First-principles data

formula & space group & functional & result \\
\hline
FeRh$_{6}$Pd & P4/mmm & r2SCAN meta-GGA & Fe 3d partial density of states at the Fermi level per eV per Fe atom 0.42; Rh 4d partial density of states at the Fermi level per eV per Rh atom 1.36; Pd 4d partial density of states at the Fermi level per eV per Pd atom 1.21 \\
SrIrPtGe$_{2}$ & P4/nmm & r2SCAN meta-GGA & Sr 4d partial density of states at the Fermi level per eV per Sr atom 0.37; Ir 5d partial density of states at the Fermi level per eV per Ir atom 0.27; Pt 5d partial density of states at the Fermi level per eV per Pt atom 0.29; Ge 4s partial density of states at the Fermi level per eV per Ge atom 0.054; Ge 4p partial density of states at the Fermi level per eV per Ge atom 0.34 \\
Mg3Ga9Al2 & Immm & r2SCAN meta-GGA & Ga 4s partial density of states at the Fermi level per eV per Ga atom 0.092; Ga 4p partial density of states at the Fermi level per eV per Ga atom 0.26; Al 3p partial density of states at the Fermi level per eV per Al atom 0.17 \\
Na2PdCl5 & Cmcm & r2SCAN+rVV10 & Pd 4d partial density of states at the Fermi level per eV per Pd atom 0.26; Cl 3p partial density of states at the Fermi level per eV per Cl atom 0.063 \\
VCr$_{2}$Ni$_{9}$ & P4/mmm & r2SCAN meta-GGA & V 3d partial density of states at the Fermi level per eV per V atom 0.53; Cr 3d partial density of states at the Fermi level per eV per Cr atom 1.08; Ni 3d partial density of states at the Fermi level per eV per Ni atom 0.48 \\
Ti$_{4}$Fe$_{2}$Si$_{5}$ & Ibam & r2SCAN meta-GGA & Ti 3d partial density of states at the Fermi level per eV per Ti atom 0.75; Fe 3d partial density of states at the Fermi level per eV per Fe atom 0.60; Si 3p partial density of states at the Fermi level per eV per Si atom 0.12 \\
Fe$_{6}$Ni$_{5}$Zn & Cmmm & r2SCAN meta-GGA & Fe 3d partial density of states at the Fermi level per eV per Fe atom 0.61; Ni 3d partial density of states at the Fermi level per eV per Ni atom 0.44; Zn 3d partial density of states at the Fermi level per eV per Zn atom 0.024 \\
Ag$_{3}$Zn$_{2}$Al & P4/mmm & r2SCAN meta-GGA & Ag 4d partial density of states at the Fermi level per eV per Ag atom 0.034; Zn 3d partial density of states at the Fermi level per eV per Zn atom 0.004; Al 3p partial density of states at the Fermi level per eV per Al atom 0.26 \\
Zr$_{8}$Te$_{2}$S & C2/m & r2SCAN meta-GGA & Zr 4d partial density of states at the Fermi level per eV per Zr atom 0.76; Te 5s partial density of states at the Fermi level per eV per Te atom 0.010; Te 5p partial density of states at the Fermi level per eV per Te atom 0.068; S 3p partial density of states at the Fermi level per eV per S atom 0.053 \\
MgTi$_{2}$V & P4/mmm & r2SCAN meta-GGA & Ti 3d partial density of states at the Fermi level per eV per Ti atom 0.72; V 3d partial density of states at the Fermi level per eV per V atom 0.56 \\
Ba$_{4}$ONF$_{2}$ & P2/m & r2SCAN meta-GGA & Ba 5d partial density of states at the Fermi level per eV per Ba atom 0.46; O 2p partial density of states at the Fermi level per eV per O atom 0.012; N 2p partial density of states at the Fermi level per eV per N atom 0.021; F 2p partial density of states at the Fermi level per eV per F atom 0.012 \\
PbNb$_{2}$F$_{11}$ & Ibam & r2SCAN meta-GGA & Pb 6s partial density of states at the Fermi level per eV per Pb atom 0.002; Pb 6p partial density of states at the Fermi level per eV per Pb atom 0.015; Nb 4d partial density of states at the Fermi level per eV per Nb atom 0.52; F 2p partial density of states at the Fermi level per eV per F atom 0.027 \\